Computed values

1. BaScGa$_8$ in C2/m, monoclinic: DFT (PBEsol) formation energy -0.4 eV atom⁻¹
2. Ag$_2$CeAs$_2$ in P-3m1, trigonal: PET-OMat-S (machine-learned potential) formation energy -0.6 eV atom⁻¹
3. Mg$_2$CdHgI$_8$ in Pm, monoclinic: PBE+D3 (remark: doubtful: it includes the strain energy of another functional's geometry) formation energy -1.0 eV atom⁻¹
4. CsK$_2$RbN$_2$O$_{16}$Br$_2$ in C222, orthorhombic: DFT (PBE) (remark: doubtful) formation energy -0.3 eV atom⁻¹
5. Ru2PAs in Pmn21: PW91 (remark: doubtful: it includes the strain energy of another functional's geometry) formation energy -0.4 eV atom⁻¹
6. Hg$_5$STe$_4$ in Imm2, orthorhombic: revTPSS (remark: doubtful: it includes the strain energy of another functional's geometry) formation energy -0.1 eV atom⁻¹
7. La4N2Se3 in Pnnm: DFT (PBE) formation energy -1.8 eV atom⁻¹
8. SnSiGe$_2$O$_8$ in P-1, triclinic: RPBE (remark: doubtful: it includes the strain energy of another functional's geometry) formation energy -1.4 eV atom⁻¹